First-principles data

With r2SCAN+rVV10, we obtain for Rb₃PmEr₂S₆ [C2/m, No. 12] a nearest neighbours (Er–S) of 2.74 Å, a nearest neighbours (Pm–S) of 2.82 Å and a nearest neighbours (Rb–S) of 3.26 Å.